## Zr$_2$SnGeO$_8$ (Immm, no. 71)
SCAN results
remark: doubtful: it includes the strain energy of another functional's geometry
mixing energy relative to ZrSnO$_4$ and ZrGeO$_4$ in the Cmmm structure: 3.908 meV per atom